Compound; System; Functional; Remark; Orientationally averaged effective hole mass (harmonic average) [m_e]
cubic SrTiO₃; at 4.5 GPa; GGA-PBE; doubtful; 1.131